Computed values

When GaAlBP3 (P1) is calculated with DFT (PBEsol), the B0 is 104 GPa.
When sodium on the potassium site in a sheet of KOsOBr4 (1 in 4) is calculated with HSE06 hybrid DFT (remark: doubtful: the cells may be in different spin or electronic states, so their differences needn't come from the stated change), the net μ_spin per cell is 0.008 μB.
We ran DFT (PBEsol) on the (110) surface of NbReS2Te2 (Imm2) (15.3 Å film) and found that its D(E) averaged from about 0.2 eV below to about 0.2 eV above EF is 0.498 states/eV per atom.
We ran HSE06 hybrid DFT on lutetium on the tin site in chalcopyrite ZnSnP2 (I-42d) (1 in 10) and found that its computed widest band gap in the vicinity of the Fermi level is 1.785 eV and its computed ε(lowest unoccupied) − ε(highest occupied) is 0.000 eV. Experiment gives undoped ZnSnP2 (chalcopyrite, I-42d) a band gap of 1.66 eV (at Γ).
When mercury on the gallium site (next to 1 As and 3 P) in Ga3P2As (P63mc) (1 in 24) is calculated with DFT-LDA (remark: doubtful), the net μ_spin per cell is 0.000 μB and the highest spin magnetic moment among all atomic sites is 0.000 μB.
We ran r2SCAN meta-GGA on a neutral strontium monovacancy in Sr2Zn4GaSn3 (P-4m2) (30-atom cell, from the pure elements) (remark: doubtful: it includes the strain energy of another functional's geometry) and found that its ΔEf is 3.01 eV.
When a neutral antimony-on-tellurium antisite defect (next to 3 Ge and 3 Sb) in InSbGeTe4 (R3m) (28-atom cell, from the pure elements) is calculated with vdW-DF3-opt2, the ΔEf is 0.67 eV.
When VCo7 (P-6m2) is calculated with SOGGA (remark: doubtful), the D(E) averaged from about 0.4 eV below to about 0.4 eV above EF is 1.078 states/eV per atom, the spin polarization near EF is -37.13 % and the highest spin magnetic moment among all atomic sites is 1.550 μB.
When iridium on the copper site in ilmenite-type CuVO3 (R-3) (1 in 8) is calculated with DD-RSH-CAM, the net μ_spin per cell is 2 μB and the highest spin magnetic moment among all atomic sites is 0.897 μB.
We ran SevenNet-0+D3(BJ) (machine-learned potential) on Ca substituting for Mg in geikielite (MgTiO3) (R-3) (1 in 14) and found that its energy of substitution is -0.43 eV.
We ran DFT (PBEsol) on Co3Ni3In2 (Fmmm) and found that its average bond length from Co to its 12 closest atoms is 2.609 Å.
When a (110)-oriented surface of Mn4CoAl5 (P4/mmm) (7.8 Å film) is calculated with r2SCAN meta-GGA, the D(E) averaged from about 0.2 eV below to about 0.2 eV above EF is 0.519 states/eV per atom and the highest spin magnetic moment among all atomic sites is 3.825 μB.